compound  space group  case  theory  remark  result
Ir  Fm-3m, no. 225  free-standing 1.68 nm diameter [100] nanowire, 60-atom repeat unit  PBEsol on rescaled r2SCAN geometries  this method missed its lab check on elements' work functions  workfunction ϕ 5.30 eV
pseudomorphic Pd overlayer on Fe(100)  -  2 ML  r2SCAN+rVV10  -  vacuum level relative to the Fermi level 5.16 eV; nearest-neighbour distance between first-layer atoms and substrate Fe atoms 2.55 Å; first-layer Bader charge per atom -0.31 e; magnitude of the Hirshfeld spin moment per top-layer atom 0.09 μB; first moment of the top layer's d-projected DOS relative to EF -1.48 eV
adsorbate-free Al(100)  -  lateral cell area of 1.27 nm²  RPBE//r2SCAN+rVV10  -  vacuum level relative to the Fermi level 4.24 eV
one Pd atom on a substrate-free 1H-NbS2 single layer with an isolated S vacancy in the upper atomic plane of S  -  where the adatom comes to rest from above, 2D periodic sheet model with 47 atoms  rev-vdW-DF2  -  electron work function at the surface on the atom's side 6.06 eV
NH-covered Si-terminated NbSi2(10-12)  -  simulation cell of 1.53 nm² in the surface plane  rev-vdW-DF2  the surface itself rearranges  work function at a coverage of 16.3 per nm² 3.98 eV; Δq_Bader per adsorbate (mean, negative for electron gain) at 16.3 nm⁻² -1.41 e; work function at a coverage of 17.6 per nm² 4.41 eV; Δq_Bader per adsorbate (mean, negative for electron gain) at 17.6 nm⁻² -1.40 e
NH adsorbed on Mo(111)  -  simulation cell of 1.2 nm² in the surface plane  rev-vdW-DF2  the surface itself rearranges  work function at a coverage of 9.2 per nm² 3.00 eV; Δq_Bader per adsorbate (mean, negative for electron gain) at 9.2 nm⁻² -0.94 e; work function at a coverage of 11.6 per nm² 3.15 eV; Δq_Bader per adsorbate (mean, negative for electron gain) at 11.6 nm⁻² -0.92 e; work function at a coverage of 12.5 per nm² 3.31 eV; Δq_Bader per adsorbate (mean, negative for electron gain) at 12.5 nm⁻² -0.90 e
adsorbate-free W(110)  -  lateral cell area of 0.85 nm²  r2SCAN+rVV10  -  vacuum level relative to the Fermi level 4.93 eV
Rh  Fm-3m, no. 225  free-standing 1.75 nm thick (110) film, 13 monolayers  DFT-r2SCAN  this method missed its lab check on elements' work functions; magnetic here, unlike the bulk, perhaps spuriously  workfunction ϕ 4.60 eV
pseudomorphic Os overlayer on Ti(0001)  -  3 ML  r2SCAN+rVV10  the slab's magnetism may be an artefact  vacuum level relative to the Fermi level 5.16 eV; nearest-neighbour distance between first-layer atoms and substrate Ti atoms 2.59 Å; magnitude of the Hirshfeld spin moment per top-layer atom 0.00 μB; first moment of the top layer's d-projected DOS relative to EF -1.65 eV
an adlayer of CN on Ru(0001)  -  1.02 nm² cell  rev-vdW-DF2  -  work function at a coverage of 1.0 per nm² 5.48 eV; Δq_Bader per adsorbate (mean, negative for electron gain) at 1.0 nm⁻² -0.77 e; work function at a coverage of 2.0 per nm² 5.67 eV; Δq_Bader per adsorbate (mean, negative for electron gain) at 2.0 nm⁻² -0.75 e; work function at a coverage of 3.9 per nm² 6.03 eV; Δq_Bader per adsorbate (mean, negative for electron gain) at 3.9 nm⁻² -0.72 e
RuAl intermetallic  Pm-3m, no. 221  free-standing 0.63 nm thick (110) film, 3 atomic planes, ordered array of 7.9 F adatoms per nm² on the upper surface  PBEsol on rescaled r2SCAN geometries  this method missed its lab check on elements' work functions  (Φ_top + Φ_bottom)/2 4.98 eV
an adlayer of SiH on Co/Si-terminated CoSi2(110)  -  1.21 nm² cell  rev-vdW-DF2  -  work function at a coverage of 0.8 per nm² 4.95 eV; Δq_Bader per adsorbate (mean, negative for electron gain) at 0.8 nm⁻² 0.11 e; work function at a coverage of 2.5 per nm² 4.86 eV; Δq_Bader per adsorbate (mean, negative for electron gain) at 2.5 nm⁻² 0.10 e; work function at a coverage of 4.9 per nm² 4.74 eV; Δq_Bader per adsorbate (mean, negative for electron gain) at 4.9 nm⁻² 0.07 e